crystal & symmetry & case & method & remark & result \\
\hline
cubic TiRu3C & Pm-3m & in the unit cell of ZrRu3C & DFT-r2SCAN & - & bulk resistivity at room temperature 25.0 uOhm cm \\
orthorhombic Ti3NbC3N & Amm2 & - & SevenNet-l3i5 (machine-learned potential) & without LO-TO splitting & top zone-centre optical mode 700 1/cm \\